DFT results

(111) cleavage through a layer of substitutional As on Ir sites in Ir in Fm3̄m (As coverage 3.91 atoms nm⁻² or 1 per 4 primitive 1×1 cells, no net cell charge, cleavage through a 2.22 Å interlayer gap) was studied in r²SCAN, where its unrelaxed separation energy at an opening displacement of 0.25 Å equals 0.446 J/m^2, its unrelaxed separation energy at an opening displacement of 0.45 Å equals 1.091 J/m^2, its unrelaxed separation energy at an opening displacement of 0.65 Å equals 1.740 J/m^2, its unrelaxed separation energy at an opening displacement of 0.9 Å equals 2.431 J/m^2, its unrelaxed separation energy at an opening displacement of 1.4 Å equals 3.340 J/m^2 and its unrelaxed separation energy at an opening displacement of 2.2 Å equals 3.934 J/m^2.
Within r²SCAN, (100) cleavage through a layer of substitutional Ge on Mo sites in Mo in Im3̄m (Ge coverage 2.52 atoms nm⁻² or 1 per 4 primitive 1×1 cells, no net cell charge, cleavage through a 1.58 Å interlayer gap) (remark: r2SCAN probably overstates the clean faces' magnetism) is found to have an unrelaxed separation energy at an opening displacement of 0.25 Å of 0.433 J/m^2, an unrelaxed separation energy at an opening displacement of 0.45 Å of 1.113 J/m^2, an unrelaxed separation energy at an opening displacement of 0.61 Å of 1.730 J/m^2, an unrelaxed separation energy at an opening displacement of 0.65 Å of 1.886 J/m^2, an unrelaxed separation energy at an opening displacement of 0.9 Å of 2.828 J/m^2 and an unrelaxed separation energy at an opening displacement of 1.4 Å of 4.345 J/m^2.
(100) cleavage through a layer of substitutional As on Cu sites in Cu in Fm3̄m (As coverage 3.92 atoms nm⁻² or 1 per 4 primitive 1×1 cells, no net cell charge, cleavage through a 1.79 Å interlayer gap) was studied in r²SCAN, where its unrelaxed separation energy at an opening displacement of 0.25 Å equals 0.223 J/m^2, its unrelaxed separation energy at an opening displacement of 0.45 Å equals 0.564 J/m^2, its unrelaxed separation energy at an opening displacement of 0.54 Å equals 0.732 J/m^2, its unrelaxed separation energy at an opening displacement of 0.65 Å equals 0.937 J/m^2, its unrelaxed separation energy at an opening displacement of 0.9 Å equals 1.371 J/m^2 and its unrelaxed separation energy at an opening displacement of 1.4 Å equals 2.012 J/m^2.
Within r²SCAN, mode I cleavage on (100) in Cu₃Pd in Pm3̄m (L1₂ structure, cleaved between planes 1.84 Å apart, pure Cu termination on one face and mixed Cu–Pd on the other) is found to have an unrelaxed separation energy at an opening displacement of 0.15 Å of 0.097 J/m^2, an unrelaxed separation energy at an opening displacement of 0.3 Å of 0.335 J/m^2, an unrelaxed separation energy at an opening displacement of 0.45 Å of 0.655 J/m^2, an unrelaxed separation energy at an opening displacement of 0.6 Å of 1.004 J/m^2, an unrelaxed separation energy at an opening displacement of 0.8 Å of 1.462 J/m^2 and an unrelaxed separation energy at an opening displacement of 1.05 Å of 1.969 J/m^2.